Computed values

Crystal, Symmetry, Case, Method, Lattice contribution to the thermal conductivity along a within one grain of size 100 nm [W/mK], Lattice thermal conductivity along the b axis within a single 100 nm grain [W/mK], "Single-grain lattice thermal conductivity κl (c axis, 100 nm grain) [W/mK]"
huntite-type TmAl3(BO3)4, -, evaluated at temperature T = 300 K, r2SCAN, 7.2, 7.2, 7.3
yttrium gold sulfide Y3AuS6, P-1, evaluated at temperature T = 600 K, r2SCAN, 1.4, 1.7, 1.2
ZnBeSi2N4, I-4, evaluated at temperature T = 600 K, r2SCAN, 12, 12, 13
GaCr(BO3)2, R-3, at 600 K, r²SCAN+U, 8.3, 8.3, 6.8
Rb2AgPS4, P-1, evaluated at temperature T = 300 K, r²SCAN+rVV10, 0.48, 0.46, 0.39
Rb2SnSbH, P21/m, at 300 K, r²SCAN+rVV10, 0.63, 1.1, 0.70
tantalum chloride TaCl4, C2/m, evaluated at temperature T = 600 K, r²SCAN+rVV10, 0.34, 3.2, 0.38
Ba2VS3F2, Pnma, evaluated at temperature T = 300 K, r2SCAN, 2.1, 1.4, 1.4